{"formula": "Cu3AgCd2Si2Se4Te4", "sg": "C2", "xc": "MACE-MPA-0 (machine-learned potential)", "enthalpy of formation [eV atom⁻¹]": -0.3}
{"formula": "Pb3Ag2Zn2P4", "sg": "P-3m1", "xc": "PET-OMat-S (machine-learned potential)", "enthalpy of formation [eV atom⁻¹]": 0.0}